Simulation summary

DFT-HSE06 predicts that the Ca-Zn pair (Ca_Al–Zn_Al) in 2H-aluminium nitride (charge +1, spin 3/2, about Cs symmetry, nucleus: N with 2 Al at 1.86 Å, 1 Zn at 2.07 Å and 1 Ca at 2.19 Å, 3.74 Å from the atom with the most spin) (remark: a state with opposed spins is lower; the ground state is unsure) has a ¹⁴N isotropic hyperfine coupling constant of 6.52 MHz, a ¹⁴N dipolar HFCC A_dip (A∥ = A_iso + 2A_dip) of 10.7 MHz, a quadrupolar coupling constant CQ for nitrogen-14 of 5.53 MHz, an EFG asymmetry parameter η of 0.11, an integrated spin magnetization in the atom's Voronoi volume of 0.698 electrons and an atomic s spin population ρs (PAW sphere) of 0.016 electrons.